DFT results

When ZrAgInSn (space group Pmmm) is calculated with PET-OMat-S (machine-learned potential), the formation energy referenced to the P4/mmm phases of ZrAgIn<sub>2</sub> and ZrAgSn<sub>2</sub> is -23.62 meV atom⁻¹. When Zr<sub>2</sub>Ag<sub>2</sub>In<sub>3</sub>Sn (space group Fmmm) is calculated with DFT (LDA) (remark: doubtful: it includes the strain energy of another functional's geometry), the formation energy referenced to the P4/mmm phases of ZrAgIn<sub>2</sub> and ZrAgSn<sub>2</sub> is -17.58 meV atom⁻¹.